Calculated properties

Q: What does binary-encounter-Bethe (BEB) theory on G0W0 levels//ωB97X-D3(BJ) give for gaseous GaMe(NH2)2 (name: diamido(methyl)gallium) (remark: this method missed its lab check)?
A: The σ_max (total electron-impact ionization) is 12.0 Å².